Simulation summary

| compound | space group | theory | result |
|---|---|---|---|
| AgCu3F7 | P-1 | DFT-r2SCAN | RMS atomic displacement (F, a axis, 298 K) 0.125 Å; r.m.s. amplitude of vibration of fluorine parallel to the b axis at 298 K 0.127 Å; rms displacement of F along c at 298 K 0.131 Å |
| Ba2MnO3F | P4/nmm | r²SCAN+U | rms displacement of Ba along c at 298 K 0.087 Å; root mean square atomic displacement (Ba, ⊥ c, 298 K) 0.081 Å; rms displacement of Mn along c at 298 K 0.083 Å; root mean square atomic displacement (Mn, ⊥ c, 298 K) 0.066 Å; rms displacement of O along c at 298 K 0.105 Å; root mean square atomic displacement (O, ⊥ c, 298 K) 0.089 Å |
| AgTaO3 | R3c | DFT-r2SCAN | rms displacement of Ag along c at 298 K 0.125 Å; root mean square atomic displacement (Ag, ⊥ c, 298 K) 0.099 Å; rms displacement of Ta along c at 298 K 0.068 Å; root mean square atomic displacement (Ta, ⊥ c, 298 K) 0.069 Å; rms displacement of O along c at 298 K 0.095 Å; root mean square atomic displacement (O, ⊥ c, 298 K) 0.088 Å |
| In2Se3 (indium(III) selenide) | Imm2 | r²SCAN+rVV10 | RMS atomic displacement (In, a axis, 298 K) 0.125 Å; r.m.s. amplitude of vibration of indium parallel to the b axis at 298 K 0.127 Å; rms displacement of In along c at 298 K 0.132 Å; RMS atomic displacement (Se, a axis, 298 K) 0.153 Å; r.m.s. amplitude of vibration of selenium parallel to the b axis at 298 K 0.126 Å; rms displacement of Se along c at 298 K 0.122 Å |
| Tb2TiO5 | Pnma | DFT-r2SCAN | RMS atomic displacement (Tb, a axis, 298 K) 0.066 Å; r.m.s. amplitude of vibration of terbium parallel to the b axis at 298 K 0.060 Å; rms displacement of Tb along c at 298 K 0.064 Å; RMS atomic displacement (Ti, a axis, 298 K) 0.058 Å; r.m.s. amplitude of vibration of titanium parallel to the b axis at 298 K 0.061 Å; rms displacement of Ti along c at 298 K 0.059 Å |
| Ba3ZrIr2O9 | P6_3/mmc | DFT-r2SCAN | rms displacement of O along c at 298 K 0.082 Å; root mean square atomic displacement (O, ⊥ c, 298 K) 0.084 Å |
| ZnSn(BO3)2 | R-3 | DFT-r2SCAN | rms displacement of O along c at 298 K 0.084 Å; root mean square atomic displacement (O, ⊥ c, 298 K) 0.067 Å |
| Ba2BiCmO6 | P2_1/c | DFT-r2SCAN | rms displacement at 298 K (Cm, a) 0.066 Å; rms displacement at 298 K (Cm, b) 0.067 Å; Cm c-axis RMS displacement at 298 K 0.067 Å; RMS atomic displacement (O, a axis, 298 K) 0.110 Å; r.m.s. amplitude of vibration of oxygen parallel to the b axis at 298 K 0.123 Å; rms displacement of O along c at 298 K 0.110 Å |
| Cu2BeGeTe4 | I-4 | r²SCAN+rVV10 | rms displacement of Te along c at 298 K 0.096 Å; root mean square atomic displacement (Te, ⊥ c, 298 K) 0.096 Å |
| LiAlSe2 (lithium aluminum selenide) | Pna2_1 | DFT-r2SCAN | RMS atomic displacement (Li, a axis, 298 K) 0.153 Å; r.m.s. amplitude of vibration of lithium parallel to the b axis at 298 K 0.147 Å; rms displacement of Li along c at 298 K 0.155 Å; RMS atomic displacement (Al, a axis, 298 K) 0.104 Å; r.m.s. amplitude of vibration of aluminum parallel to the b axis at 298 K 0.106 Å; rms displacement of Al along c at 298 K 0.106 Å |
| GdBiO4 | C2/c | DFT-r2SCAN | RMS atomic displacement (O, a axis, 298 K) 0.085 Å; r.m.s. amplitude of vibration of oxygen parallel to the b axis at 298 K 0.082 Å; rms displacement of O along c at 298 K 0.088 Å |
| Sr2PN3 | Cmce | DFT-r2SCAN | RMS atomic displacement (Sr, a axis, 298 K) 0.075 Å; r.m.s. amplitude of vibration of strontium parallel to the b axis at 298 K 0.081 Å; rms displacement of Sr along c at 298 K 0.075 Å; RMS atomic displacement (P, a axis, 298 K) 0.056 Å; r.m.s. amplitude of vibration of phosphorus parallel to the b axis at 298 K 0.061 Å; rms displacement of P along c at 298 K 0.057 Å |